1. clean (001) face of HfO2 in the monoclinic phase, surface Hf atom (bonded to 6 O, and to O of the adsorbate; 1.1 Å below the adsorbate-free surface's top heavy atom) beside reacted HCOOH (split into CHO2 (on Hf) and H (on O)), adsorption density 0.95 nm⁻²: r²SCAN ΔSCF on r²SCAN+rVV10 geometries (remark: its lab check passed, but had no case like this; the surface is metastable, as it has a lower form; its calibration, in a metal, may not carry over; other products may be lower; less sure for a transition metal in a compound) Hf 4f7/2 binding energy (referenced to the vacuum level of the adsorbate-free surface, calibrated to one measured line) 22.43 eV